## α-Al2O3 (R-3c, no. 167), Tc_{Al}, charge -1, spin 1/2, about C3 symmetry, nucleus: Al with 6 O at 1.87 to 1.98 Å, 2.65 Å from the atom with the most spin
HSE06 results
remark: the isotropic part lacks core polarization
smallest-magnitude principal value of the ²⁷Al hyperfine tensor: -4.85 MHz
intermediate-magnitude principal value of the ²⁷Al hyperfine tensor: -8.01 MHz
²⁷Al principal hyperfine constant A_ii (largest in magnitude): -8.01 MHz

## 2H-AlN, (C_{N} + S_{N}) complex, charge +1, spin 1/2, about Cs symmetry, nucleus: Al with 2 N at 1.84 Å, 1 C at 1.94 Å and 1 S at 2.30 Å, 1.94 Å from the atom with the most spin
HSE06 results
remark: the isotropic part lacks core polarization
smallest-magnitude principal value of the ²⁷Al hyperfine tensor: 28.9 MHz
intermediate-magnitude principal value of the ²⁷Al hyperfine tensor: 30.3 MHz
²⁷Al principal hyperfine constant A_ii (largest in magnitude): 57.2 MHz